Calculated properties

compound & symmetry & case & theory & surface energy [J/m2] \\
\hline
monoclinic PdSiS₃(20-1) slab & C2/m, No. 12 & top layer S, then Pd & r2SCAN+rVV10 & 0.17 \\
monoclinic Zn₄P₆S₁₈(111) slab & C2/m, No. 12 & top layer half a layer of S, then S (out of ZnS), Zn (out of ZnS), PS, half a layer of S and S & r2SCAN+rVV10 & 0.28 \\
orthorhombic SnBa₂S₃F₂(111) slab & Pnma, No. 62 & top layer 2 S, then half a layer of Sn, half a layer of S and Sn & r²SCAN & 0.51 \\
tetragonal In₂SbP(001) slab & I-42d, No. 122 & top layer half a layer of In, then SbP & r2SCAN+rVV10 & 0.83 \\
TiFe6Al6 & Immm & (011) surface, ending in half a plane of Fe over 2 Al & r²SCAN & 2.20 \\
monoclinic RuAuTe₄(100) slab & P2/m, No. 10 & top layer Te, then Te and AuRu & r2SCAN+rVV10 & 0.57 \\
monoclinic La₂Ba₉S₁₂(110) slab & C2/m, No. 12 & top layer S, then Ba, S, Ba, S and Ba & r2SCAN+rVV10 & 0.70 \\
dittmarite-type NH₄CoPO₄·H₂O(010) slab & - & top layer 2 H, then N, 2 H and O & r2SCAN+U+rVV10 & 0.45 \\
tetragonal Rh₂KP₂(103) slab & I4/mmm, No. 139 & top layer Rh, then P & r²SCAN & 0.84 \\
orthorhombic Zn₂MgS₃(010) slab & Cmc2₁, No. 36 & top layer Zn2MgS3, then Zn2MgS3 & r²SCAN & 0.54 \\
cubic AlNi₂Sc(110) slab & Fm-3m, No. 225 & top layer AlNi2Sc, then AlNi2Sc & r²SCAN & 1.62 \\
Ti8GeSi7 & P-1 & (001) surface, ending in Ti4GeSi3 over Ti4Si4 & r²SCAN & 1.87 \\
trigonal PtFeSbO₆(10-10) slab & P-31c, No. 163 & top layer PtO₂ (out of PtSbO₄), then SbO₂ (out of PtSbO₄) and Fe₂O₄ & r2SCAN+U & 1.85 \\
tetragonal Fe₂TmSi₂(001) slab & I4/mmm, No. 139 & top layer half a layer of Tm, then Si & r²SCAN & 2.20 \\
cubic GaMnV₆(111) slab & Pm-3, No. 200 & top layer half a layer of Ga, then 3 V & r²SCAN & 2.79 \\
tetragonal Ba₃GeO₅(101) slab & P4/ncc, No. 130 & top layer half a layer of O, then O, O, Ba₂O, O, Ba₂Ge₂, O, Ba₂O, O, O, 2 O and O & r²SCAN & 0.72 \\
lithium gallosilicate bromide sodalite (Ga₃Li₄Si₃O₁₂Br) & - & (110) face, top layer half a layer of Li₂Br, then O & r²SCAN & 1.03 \\
monoclinic URbO₃Cl(100) slab & P2₁/m, No. 11 & top layer Rb, then O & r²SCAN & 0.21 \\
monoclinic Y₆C₂PSe₃(001) slab & C2/m, No. 12 & top layer half a layer of P, then Y & r²SCAN & 1.46 \\
monoclinic Li₃Cs₂I₅(001) slab & C2/m, No. 12 & top layer half a layer of I, then I and Li & r2SCAN+rVV10 & 0.24 \\
orthorhombic Pt₂Pd₃Mn(131) slab & Cmmm, No. 65 & top layer Pt2Pd3Mn, then Pt2Pd3Mn & r²SCAN & 1.62 \\
monoclinic Fe₂Rb₄O₅(010) slab & C2/c, No. 15 & top layer Rb, then Rb and 2 O & r2SCAN+U & 0.52 \\
rhombohedral SnBi₂Te₄(10-110) slab & R-3m, No. 166 & top layer Te, then Bi & r2SCAN+rVV10 & 0.36 \\
monoclinic CrLa₂O₆(310) slab & C2/c, No. 15 & top layer O, then 4 O & r²SCAN & 0.60 \\